Within DFT-LDA, PdTe2 in P-3m1, trigonal is found to have a density of states within about 0.2 eV of the Fermi level of 0.481 states/eV per atom and a mean Fermi velocity of 6.857 10⁵ m/s.

Within DFT (PBEsol), Co3NiSi4 in R3, rhombohedral (constrained to the Co3PdSi4 lattice) is found to have a density of states within about 0.2 eV of the Fermi level of 0.421 states/eV per atom.

AuZn in Pm-3m, cubic (constrained to the CuZn lattice) was studied in DFT (PBEsol), where its density of states within about 0.2 eV of the Fermi level equals 0.206 states/eV per atom, its mean Fermi velocity equals 15.07 10⁵ m/s, its Drude plasma energy (mean over directions) equals 10.31 eV and its resistivity times mean free path, ρλ (mean over directions) equals 7.233 10⁻¹⁶ Ω m².

Within DFT (PBE), TiZr2NbSi4 in Pmmm, orthorhombic (ε_biax = +2.4% in the (001) plane, all other strains zero) is found to have a density of states within about 0.2 eV of the Fermi level of 0.534 states/eV per atom.

Within DFT-LDA, ZrSnS3Se in P3m1 (remark: doubtful) is found to have a density of states within about 0.2 eV of the Fermi level of 0.214 states/eV per atom.

TaSe2 in P63/mmc (on the lattice of TaS2) was studied in LDA (VWN), where its density of states within about 0.2 eV of the Fermi level equals 0.648 states/eV per atom.

Within MS2, Hf2Nb3 in Fmmm, orthorhombic is found to have a density of states within about 0.2 eV of the Fermi level of 1.571 states/eV per atom.

Within DFT-LDA, Ti2Ta2Al5Ni in P4mm, tetragonal is found to have a density of states within about 0.2 eV of the Fermi level of 0.595 states/eV per atom.